Crystal, Symmetry, System, lab value, Functional, Remark, Result
BeMoO3, P21/c, -, -, r2SCAN meta-GGA, -, compression modulus 250 GPa
Fe2BiO5, Pbam, "double counting: following, bands: pbesol, kelvin: 600", -, "PBEsol+DMFT at 600 K, paramagnetic", -, paramagnetic bandgap Eg calculated with DMFT 0.2 eV; largest long-lived local moment along one axis in paramagnetic DMFT 4.62 μB; largest single-axis instantaneous local moment from dynamical mean-field theory 4.66 μB
CuNi2VTi4, P4/mmm, -, -, r2SCAN meta-GGA, -, net spin moment 0.0 μ_B/atom
CrP2N5, Imm2, -, -, r2SCAN+rVV10, -, ΔEf -0.2 eV/atom
PdReP2, P-3m1, -, -, r2SCAN+rVV10, -, net spin moment 0.0 μ_B/atom
Cr2WO6, Pbcn, -, Cr2WO6 (P42/mnm): density 6680 kg/m³, r2SCAN+U, -, mass density 6.79 g/cc; energy relative to competing phases 65 meV atom⁻¹
Cs40Na10CrAg9Bi20, P-1, -, -, r2SCAN meta-GGA, -, ΔEf -0.5 eV/atom
TiK2O2S, Cmcm, -, -, r2SCAN meta-GGA, -, net spin moment 0.0 μ_B/atom
RuCoO3, Pmn2_1, -, -, r2SCAN+U, the magnetic order is undecided, maximum atomic magnetic moment μ_max 2.45 μB; saturation magnetisation μ_0M_s 0.00 T; Fermi-level spin polarization magnitude 0.00 %
Sr5GeP2, P2_1/c, -, -, r2SCAN meta-GGA, -, computed band gap 0.6 eV
Si3B22C4, P1, -, -, r2SCAN meta-GGA, -, net spin moment 0.0 μ_B/atom
Mn2Ni3Ga, C2/m, -, -, r2SCAN meta-GGA, -, net spin moment 1.6 μ_B/atom
AcAgOSe, P4/nmm, -, -, r2SCAN meta-GGA, -, net spin moment 0.0 μ_B/atom
Cu5Si3, I4/mcm, -, -, r2SCAN meta-GGA, -, mass density 6.49 g/cc; energy relative to competing phases 252 meV atom⁻¹; atomization energy per atom 4.00 eV/atom; density of states at the Fermi energy 0.29 per eV per atom
Mo3Mg2Li3O8, I2_13, -, -, r2SCAN+U, -, compression modulus 135 GPa
Ba3Gd2O7, I4/mmm, -, -, r2SCAN meta-GGA, -, shear modulus of elasticity 49 GPa; Young's modulus of elasticity 126 GPa
GaCoGeO5, Cc, -, -, r2SCAN+U, -, ΔEf -1.7 eV/atom
Y2W2Fe3Co12, R-3m, -, -, r2SCAN with spin-orbit coupling in second variation, -, μ_orb of the most magnetic atom (r2SCAN) 0.071 μB
InBi3O6, R-3, -, -, r2SCAN meta-GGA, -, average volume per atom 17 A^3/atom
HfMn3SrN5, R3m, -, -, r2SCAN meta-GGA, -, mass density 7.41 g/cc; energy relative to competing phases 144 meV atom⁻¹; atomization energy per atom 5.04 eV/atom; density of states at the Fermi energy 0.14 per eV per atom
In2GeO2, Immm, -, -, r2SCAN meta-GGA, -, ΔEf -0.9 eV/atom
CrTi3Ge8, C222, -, -, DFT (PBEsol), -, shear modulus of elasticity 91 GPa; Young's modulus of elasticity 217 GPa
Nb2Se5, Pm, -, -, r2SCAN+rVV10, -, ΔEf -0.9 eV/atom
Ge2MoO7, P2_1, -, -, r2SCAN+rVV10, -, ΔEf -1.9 eV/atom